{"formula": "amorphous InZnO_x (In/Zn = 2/1)", "case": "Zn atom (neighbours O at 2.11, 2.11, 2.16 and 2.37 Å; H at 1.59 Å; nearest metal Zn at 2.75 Å; 1.59 Å from the defect) at interstitial H (charge -1; as H on metal; nearest metals Zn at 1.6 Å, Zn at 2.2 Å, Zn at 2.7 Å, In at 2.8 Å and Zn at 3.0 Å)", "xc": "r2SCAN meta-GGA", "remark": "not checked against measurements; a learned potential made the glass; usually not the lowest form at this charge; includes a lasting rearrangement of the glass; without the cell's charged background, about 0.2 eV higher per unit of positive charge; with the core hole its sign may differ", "initial-state Zn 1s core-level shift (CLS) from the mean Zn binding energy in the defect-free film [eV]": 0.78, "initial-state chemical shift of the Zn 1s XPS binding energy from the same atom's defect-free value [eV]": 0.14}
{"formula": "amorphous In-Ga-Zn oxide (In:Ga:Zn = 2:1:3)", "case": "Zn atom (bonded to 3 O and 1 H; to 4 O without the defect; 1.68 Å from the defect) at an O vacancy holding two H (charge 0; as two H on metals; the missing O was bonded to 1 Ga and 3 Zn; nearest metals Zn at 1.9 Å, Zn at 2.0 Å, Zn at 2.5 Å, Ga at 3.2 Å and Zn at 3.3 Å)", "xc": "r2SCAN meta-GGA", "remark": "not checked against measurements; a learned potential made the glass; with the core hole its sign may differ", "initial-state Zn 1s core-level shift (CLS) from the mean Zn binding energy in the defect-free film [eV]": 0.42, "initial-state chemical shift of the Zn 1s XPS binding energy from the same atom's defect-free value [eV]": 0.49}
{"formula": "InGaZnO4 quenched into the amorphous state at 3 K ps⁻¹", "case": "Zn atom (neighbours O at 1.90, 1.94, 1.98 and 2.06 Å; nearest metal Ga at 2.74 Å; 2.34 Å from the defect) at interstitial H (charge +1; as a hydroxyl; nearest metals Zn at 2.3 Å, Zn at 2.4 Å, Zn at 2.5 Å, Ga at 2.6 Å and In at 2.9 Å)", "xc": "r2SCAN meta-GGA", "remark": "not checked against measurements; a learned potential made the glass; includes a lasting rearrangement of the glass; without the cell's charged background, about 0.2 eV higher per unit of positive charge; with the core hole its sign may differ", "initial-state Zn 1s core-level shift (CLS) from the mean Zn binding energy in the defect-free film [eV]": 0.47, "initial-state chemical shift of the Zn 1s XPS binding energy from the same atom's defect-free value [eV]": 0.61}
{"formula": "amorphous Ga-Zn oxide (Ga:Zn = 1:5)", "case": "Zn atom (with a share of the trapped electrons; neighbours O at 1.92, 1.99 and 2.26 Å; nearest metal Zn at 2.49 Å; 3.47 Å from the defect) at interstitial H (charge -1; as a hydroxyl; nearest metals Zn at 2.4 Å, Zn at 2.4 Å, Zn at 2.5 Å, Ga at 2.6 Å and Zn at 2.8 Å)", "xc": "r2SCAN meta-GGA", "remark": "not checked against measurements; a learned potential made the glass; metals trap two of the electrons, and in HSE06 such forms are almost never as stable as charge +1; without the cell's charged background, about 0.2 eV higher per unit of positive charge; with the core hole its sign may differ", "initial-state Zn 1s core-level shift (CLS) from the mean Zn binding energy in the defect-free film [eV]": 0.80, "initial-state chemical shift of the Zn 1s XPS binding energy from the same atom's defect-free value [eV]": 0.76}
{"formula": "amorphous 1:2:1 indium-gallium-zinc oxide", "case": "Zn atom (bonded to 4 O; 3.43 Å from the defect) at interstitial H (charge +1; as a hydroxyl; nearest metals Zn at 2.3 Å, In at 2.4 Å, Ga at 2.6 Å, In at 2.6 Å and Ga at 2.8 Å)", "xc": "r2SCAN meta-GGA", "remark": "not checked against measurements; a learned potential made the glass; without the cell's charged background, about 0.2 eV higher per unit of positive charge; with the core hole its sign may differ", "initial-state Zn 1s core-level shift (CLS) from the mean Zn binding energy in the defect-free film [eV]": 0.24, "initial-state chemical shift of the Zn 1s XPS binding energy from the same atom's defect-free value [eV]": 0.02}
{"formula": "amorphous In-Ga-Zn oxide (In:Ga:Zn = 1:1:4)", "case": "Zn atom (bonded to 4 O; to 5 O without the defect; 2.41 Å from the defect) at interstitial H (charge +1; as a hydroxyl; nearest metals Zn at 2.4 Å, Zn at 2.5 Å, Zn at 2.5 Å, Zn at 2.7 Å and In at 3.2 Å)", "xc": "r2SCAN meta-GGA", "remark": "not checked against measurements; a learned potential made the glass; without the cell's charged background, about 0.2 eV higher per unit of positive charge; with the core hole its sign may differ", "initial-state Zn 1s core-level shift (CLS) from the mean Zn binding energy in the defect-free film [eV]": 0.32, "initial-state chemical shift of the Zn 1s XPS binding energy from the same atom's defect-free value [eV]": 0.31}
{"formula": "amorphous In-Ga-Zn oxide (In:Ga:Zn = 3:1:1)", "case": "Zn atom (bonded to 4 O; 2.66 Å from the defect) at an O vacancy (charge 0; the missing O was bonded to 1 In and 2 Ga; nearest metals In at 1.5 Å, Ga at 1.6 Å, Ga at 2.4 Å, Zn at 2.7 Å and In at 3.4 Å)", "xc": "r2SCAN meta-GGA", "remark": "not checked against measurements; a learned potential made the glass; with the core hole its sign may differ", "initial-state Zn 1s core-level shift (CLS) from the mean Zn binding energy in the defect-free film [eV]": 0.06, "initial-state chemical shift of the Zn 1s XPS binding energy from the same atom's defect-free value [eV]": 0.21}
{"formula": "amorphous In-Zn oxide (In:Zn = 1:5)", "case": "Zn atom (neighbours O at 1.98, 1.98 and 2.05 Å; H at 1.74 Å; nearest metal Zn at 2.89 Å; 1.74 Å from the defect) at an O vacancy holding one H (charge -1; as H on metal; the missing O was bonded to 1 In and 3 Zn; nearest metals Zn at 1.9 Å, Zn at 2.0 Å, Zn at 2.1 Å, In at 2.6 Å and Zn at 3.1 Å)", "xc": "r2SCAN meta-GGA", "remark": "not checked against measurements; a learned potential made the glass; metals trap two of the electrons, and in HSE06 such forms are almost never as stable as charge +1; without the cell's charged background, about 0.2 eV higher per unit of positive charge; with the core hole its sign may differ", "initial-state Zn 1s core-level shift (CLS) from the mean Zn binding energy in the defect-free film [eV]": 0.70, "initial-state chemical shift of the Zn 1s XPS binding energy from the same atom's defect-free value [eV]": 0.56}
{"formula": "amorphous GaZnO_x (Ga/Zn = 1/1)", "case": "Zn atom (bonded to 4 O; 3.84 Å from the defect) at an O vacancy (charge +2; the missing O was bonded to 2 Ga and 2 Zn; nearest metals Ga at 1.8 Å, Ga at 2.0 Å, Zn at 2.1 Å, Zn at 2.6 Å and Zn at 3.4 Å)", "xc": "r2SCAN meta-GGA", "remark": "not checked against measurements; a learned potential made the glass; without the cell's charged background, about 0.2 eV higher per unit of positive charge; with the core hole its sign may differ", "initial-state Zn 1s core-level shift (CLS) from the mean Zn binding energy in the defect-free film [eV]": 0.22, "initial-state chemical shift of the Zn 1s XPS binding energy from the same atom's defect-free value [eV]": 0.18}
{"formula": "amorphous InZnO_x (In/Zn = 1/2)", "case": "Zn atom (bonded to 4 O; to 5 O without the defect; 2.49 Å from the defect) at interstitial H (charge +1; as a hydroxyl; nearest metals Zn at 2.3 Å, Zn at 2.5 Å, Zn at 2.5 Å, In at 2.6 Å and Zn at 2.7 Å)", "xc": "r2SCAN meta-GGA", "remark": "not checked against measurements; a learned potential made the glass; without the cell's charged background, about 0.2 eV higher per unit of positive charge; with the core hole its sign may differ", "initial-state Zn 1s core-level shift (CLS) from the mean Zn binding energy in the defect-free film [eV]": -0.21, "initial-state chemical shift of the Zn 1s XPS binding energy from the same atom's defect-free value [eV]": 0.09}
{"formula": "amorphous 1:4:1 indium-gallium-zinc oxide", "case": "Zn atom (bonded to 5 O; to 4 O without the defect; 2.61 Å from the defect) at an O vacancy (charge +2; the missing O was bonded to 1 Ga and 2 Zn; nearest metals Ga at 2.2 Å, Zn at 2.4 Å, Zn at 2.6 Å, Ga at 3.2 Å and Ga at 3.5 Å)", "xc": "r2SCAN meta-GGA", "remark": "not checked against measurements; a learned potential made the glass; includes a lasting rearrangement of the glass; without the cell's charged background, about 0.2 eV higher per unit of positive charge; with the core hole its sign may differ", "initial-state Zn 1s core-level shift (CLS) from the mean Zn binding energy in the defect-free film [eV]": 0.80, "initial-state chemical shift of the Zn 1s XPS binding energy from the same atom's defect-free value [eV]": 0.47}
{"formula": "amorphous GaZnO_x (Ga/Zn = 1/2)", "case": "Zn atom (bonded to 4 O; 3.71 Å from the defect) at an O vacancy with one H 4.0 Å away (charge -1; as H on metal; the missing O was bonded to 1 Ga and 2 Zn; the metals nearest to the vacant site are Zn at 1.4 Å, Zn at 1.7 Å, Ga at 2.1 Å, Ga at 3.1 Å and Zn at 3.2 Å)", "xc": "r2SCAN meta-GGA", "remark": "not checked against measurements; a learned potential made the glass; metals trap two of the electrons, and in HSE06 such forms are almost never as stable as charge +1; without the cell's charged background, about 0.2 eV higher per unit of positive charge; with the core hole its sign may differ", "initial-state Zn 1s core-level shift (CLS) from the mean Zn binding energy in the defect-free film [eV]": 0.10, "initial-state chemical shift of the Zn 1s XPS binding energy from the same atom's defect-free value [eV]": 0.07}
{"formula": "amorphous InZnO_x (In/Zn = 1/3)", "case": "Zn atom (bonded to 4 O; 3.78 Å from the defect) at interstitial H (charge +1; as a hydroxyl; nearest metals Zn at 2.2 Å, Zn at 2.5 Å, In at 2.7 Å, In at 2.8 Å and Zn at 2.8 Å)", "xc": "r2SCAN meta-GGA", "remark": "not checked against measurements; a learned potential made the glass; without the cell's charged background, about 0.2 eV higher per unit of positive charge; with the core hole its sign may differ", "initial-state Zn 1s core-level shift (CLS) from the mean Zn binding energy in the defect-free film [eV]": -0.14, "initial-state chemical shift of the Zn 1s XPS binding energy from the same atom's defect-free value [eV]": 0.04}
{"formula": "amorphous GaZnO_x (Ga/Zn = 2/1)", "case": "Zn atom (bonded to 4 O; 3.25 Å from the defect) at an O vacancy (charge 0; the missing O was bonded to 3 Ga; nearest metals Ga at 1.4 Å, Ga at 1.9 Å, Ga at 2.7 Å, Zn at 3.2 Å and Ga at 3.5 Å)", "xc": "r2SCAN meta-GGA", "remark": "not checked against measurements; a learned potential made the glass; with the core hole its sign may differ", "initial-state Zn 1s core-level shift (CLS) from the mean Zn binding energy in the defect-free film [eV]": -0.34, "initial-state chemical shift of the Zn 1s XPS binding energy from the same atom's defect-free value [eV]": -0.10}
{"formula": "amorphous 3:2:1 indium-gallium-zinc oxide", "case": "Zn atom (bonded to 5 O; 3.16 Å from the defect) at interstitial H (charge +1; as a hydroxyl; nearest metals Ga at 2.5 Å, In at 2.6 Å, In at 2.7 Å, In at 2.8 Å and In at 2.8 Å)", "xc": "r2SCAN meta-GGA", "remark": "not checked against measurements; a learned potential made the glass; without the cell's charged background, about 0.2 eV higher per unit of positive charge; with the core hole its sign may differ", "initial-state Zn 1s core-level shift (CLS) from the mean Zn binding energy in the defect-free film [eV]": -0.31, "initial-state chemical shift of the Zn 1s XPS binding energy from the same atom's defect-free value [eV]": -0.13}
{"formula": "amorphous 2:1:1 indium-gallium-zinc oxide", "case": "Zn atom (bonded to 3 O and 1 H; to 4 O without the defect; 1.88 Å from the defect) at an O vacancy holding one H (charge -1; as H on metal; the missing O was bonded to 1 In, 2 Ga and 1 Zn; nearest metals Ga at 1.6 Å, Ga at 1.6 Å, Zn at 2.1 Å, In at 2.1 Å and In at 3.7 Å)", "xc": "r2SCAN meta-GGA", "remark": "not checked against measurements; a learned potential made the glass; it may ionize in a larger cell; metals trap two of the electrons, and in HSE06 such forms are almost never as stable as charge +1; without the cell's charged background, about 0.2 eV higher per unit of positive charge; with the core hole its sign may differ", "initial-state Zn 1s core-level shift (CLS) from the mean Zn binding energy in the defect-free film [eV]": 0.48, "initial-state chemical shift of the Zn 1s XPS binding energy from the same atom's defect-free value [eV]": 0.15}